First-principles data

[HSE06 ΔSCF on r2SCAN geometries] amorphous In-Ga oxide (In:Ga = 1:1), O atom (neighbours Ga at 1.97 Å (which has 6 O), In at 2.14 Å (6 O), In at 2.23 Å (6 O), In at 2.47 Å (5 O); 3.54 Å from the defect) at an O vacancy holding one H (charge -1; as H on metal; the missing O was bonded to 3 In and 1 Ga; nearest metals Ga at 1.7 Å, In at 2.0 Å, In at 2.4 Å, In at 2.7 Å and In at 2.9 Å) (remark: not checked against measurements; a learned potential made the glass; the structure isn't a minimum in HSE06; it may ionize in a larger cell; metals trap two of the electrons, and in HSE06 such forms are almost never as stable as charge +1; without the cell's charged background, about 0.2 eV higher per unit of positive charge): XPS chemical shift ΔE_b of the O 1s level relative to its mean in the defect-free film = -1.00 eV
[HSE06 ΔSCF] amorphous Al2O3 on amorphous InGaZnO4, Ga atom (bonded to 3 O at 1.80 to 1.94 Å and 1 N at 1.85 Å; bonded to the added N; 0.7 Å into the amorphous InGaZnO4 from the interface) at an O vacancy with 2 N in place of 2 O beside it (charge +2; 0.8 Å into the amorphous InGaZnO4 from the interface) in a stack (remark: atoms' shifts narrowly missed their lab check; one small model of the interface; includes a wider rearrangement of the stack): defect-induced shift in the Ga 2p binding energy of the same atom = 0.78 eV
[r2SCAN+rVV10] polar orthorhombic HfO2 (space group Pca2_1) with 6.25% of the cations replaced by Y and 6.25% by Nb, (001) film at +2% biaxial strain, one quasi-random Hf28Y2Nb2O64 cell, uniform polarization reversal with oxygen crossing the cation planes, through Pbcm: anion switching displacement relative to the cations (mean) = 0.728 Å, effective charge per anion over the polarization reversal path = -2.09 e
[LAK on r2SCAN geometries] P6_3mc GaN with a substitutional Sn_N concentration of 6.1×10²⁰ cm⁻³ (1.39% of N sites), periodic array of neutral dopants, at the undoped r2SCAN lattice, no spin-orbit coupling (remark: not checked against measurements): calculated mean energy of the 2nd-lowest spin-minority impurity band within the band gap above the VB edge = 1.80 eV, calculated lowest energy of the second-lowest minority-spin intragap impurity band above the VB edge = 1.73 eV, calculated top edge of the second-lowest spin-minority impurity band in the band gap relative to the valence band maximum = 1.86 eV, filling of the second-lowest minority-spin dopant-induced band in the gap = 50 %, Sn share of the second-lowest minority-spin impurity band in the gap = 36 %, site-projected weight on the neighbors of Sn (second in-gap impurity band from the bottom, minority spin) = 24 %
[HSE06 ΔSCF on r2SCAN+rVV10 geometries] hydroxylated monoclinic HfO2(001), with 7.6 bridging OH per nm², B atom (bonded to 3 F, and to O of the surface) of intact adsorbed BF3, coverage 0.95 per nm² (remark: not checked against measurements): ΔBE(B 1s) vs. gas-phase BF3 (reference B bonded to 3 F) = -3.66 eV
[r2SCAN+rVV10] rhombohedral bismuth(III) telluride, Co at an interstitial site (Co_{i}) (remark: a lower state may be missing): N_unpaired (q = +2) = 3, N_unpaired (q = +1) = 2, Co local moment for q = +2 (PAW sphere) = 2.14 Bohr magnetons, Co local moment for q = +1 (PAW sphere) = 1.81 Bohr magnetons
[HSE06 hybrid DFT] rutile stannic oxide [P42/mnm], Al–Sb complex (Al_{Sn}–Sb_{Sn}), charge +1, spin 1/2, about C1 symmetry, nucleus: Sb with 6 O at 1.99 to 2.02 Å, part of the defect, 4.14 Å from the atom with the most spin (remark: the isotropic part lacks core polarization): smallest-magnitude principal value of the ¹²¹Sb hyperfine tensor = -4.45 MHz, ¹²¹Sb principal hyperfine coupling constant of intermediate magnitude = -5.02 MHz, antimony-121 hyperfine interaction principal value of greatest magnitude = -5.40 MHz
[harmonic transition-state theory on rev-vdW-DF2] Al(CH3)3* → Al(CH3)2* + CH3* on D0₂₃ ZrAl3(110) (Al-terminated) (remark: this method missed its lab check on barriers; it probably has a faster way to split; further bonds break past the saddle): log10 of the forward rate coefficient in s⁻¹ at 200 °C = 12.6, log10 of the forward rate coefficient in s⁻¹ at 300 °C = 12.6, log10 of the forward rate coefficient in s⁻¹ at 400 °C = 12.7, common logarithm of the rate constant of the back reaction in s⁻¹ per site, at 300 °C and unit coverages = 11.6, log10 of the reactive sticking coefficient at 300 °C = 0.0
[HISS] interstitial hydrogen close to the interface of Al2O3 with the (0001) face of 4H-SiC, 2.4 Å into the amorphous Al2O3 from interface 2, the C face, (000-1), of 4H-SiC against Al2O3, bonded to 1 O at charge +1, bonded to 2 Al at charge -1 (remark: one site in one model; shallow levels aren't counted; its depth differs with its charge): stable charge state at the VBM of 4H-SiC = 1 e, most stable charge state when E_F lies at the CBM of 4H-SiC = -1 e
[r2SCAN with semicore states] amorphous InGaZnO_x (In/Ga/Zn molar ratio 3/1/1), O atom (bonded to 2 In and 2 Zn at 2.12 to 2.14 Å), defect-free, quenched sample 8 (remark: such values missed their lab check; a learned potential made the glass): ¹⁷O NMR quadrupolar coupling parameter C_Q = 2.55 MHz
[r2SCAN+rVV10] Ge(100)-(2×1), with one H on each dimer atom, etch step (*Ge)GeH3 + *Ge-H → *Ge + *Ge + GeH4(g) (GeH4 leaving, with a neighbour's H; once the site has reacted with 2 H2), 1.28 nm² cell (remark: this method missed its lab check on barriers): activation barrier = 1.51 eV, effective barrier (largest energy rise from an earlier to a later state along the pathway, including desorption) = 1.51 eV
[PBEsol ΔSCF on r2SCAN+rVV10 geometries] bare bixbyite In2O3(111), C atom (bonded to 3 H and C) of intact adsorbed acetic acid, coverage 0.56 per nm² (remark: at best metastable, as a reacted form is lower): C 1s binding energy (referenced to the vacuum level of the adsorbate-free surface, calibrated to one measured line) = 289.20 eV
[RPBE//r2SCAN+rVV10] Al(111) + 8.2 F nm⁻² (terrace), etch step *AlF + *F → AlF2(g) (the Al is an adatom, and takes F from the terrace), 1.10 nm² cell (remark: not checked against measurements; includes a rearrangement of the surface; other bonds change too; the open-shell product is less sure): product desorption energy = 2.16 eV
[HSE06 hybrid DFT] SiO2 on a 4H-SiC(1-100) substrate, C atom (bonded to 1 O at 1.43 Å and 2 Si at 1.86 Å; 3.1 Å from the defect's centre; 0.4 Å into the 4H-SiC from the interface) at a Si dangling bond (backed by three C) with added H (charge +1; spin moment 1 μB; 0.5 Å into the amorphous SiO2 from the interface) in a stack (remark: one small model of the interface; the defect has rebonded away from its first site): IAO-derived net atomic charge q(C) in the ground state = -0.40 e
[r2SCAN+rVV10] (101) face of alpha-cristobalite SiO2 carrying 4.9 hydroxyls per square nanometre as single silanols, C atom (in a molecule with no bond to the surface; bonded to 3 H and N; one of 10 alike) of intact adsorbed Ta(NMe2)5, coverage 0.61 per nm² (remark: at best metastable, as a reacted form is lower): distance from C to its nearest bonded H neighbour = 1.09 Å, largest bond length d(C–H) = 1.10 Å, d_C-N = 1.45 Å, height relative to the topmost heavy atom of the surface before adsorption = 5.7 Å
[HSE06 on r2SCAN geometries] glassy Ga2O3, Ga atom (bonded to 4 O; 3.40 Å from the defect) at an O vacancy holding one H (charge -1; as H on metal; the missing O was bonded to 3 Ga; nearest metals Ga at 2.0 Å, Ga at 2.0 Å, Ga at 2.6 Å, Ga at 2.7 Å and Ga at 3.0 Å) (remark: such values missed their lab check; a learned potential made the glass; metals trap two of the electrons): ⁷¹Ga NMR quadrupolar coupling parameter C_Q = 12.3 MHz